DFT results

monoclinic HfO2 (P21/c, No. 14), V_Hf center, charge -1, spin 1/2, about C1 symmetry, nucleus: O with 1 O at 1.32 Å and 1 Hf at 2.73 Å, part of the defect and with the most spin | r2SCAN on HSE06 geometries (remark: the state is in doubt; in a test radical the isotropic part was over 25% off the all-electron value) | isotropic ¹⁷O hyperfine constant A_iso -85.3 MHz | electron–nuclear dipolar coupling constant T for ¹⁷O (A∥ = A_iso + 2T) -107 MHz
low quartz (SiO2), F_i–H_i, charge -1, spin 1/2, about C1 symmetry, nucleus: O with 2 Si at 1.60 to 1.62 Å, 2.57 Å from the atom with the most spin, the lower in isotropic coupling's size of 2 such | HSE06 (remark: this charge is never the stable one) | isotropic ¹⁷O hyperfine constant A_iso -5.95 MHz | electron–nuclear dipolar coupling constant T for ¹⁷O (A∥ = A_iso + 2T) -2.42 MHz | ¹⁷O nuclear quadrupole coupling e²Qq/h -5.34 MHz | η_EFG 0.25 | site spin magnetisation (Voronoi-cell integration) 0.012 electrons | s-projected spin magnetization within the atom's PAW sphere 0.001 electrons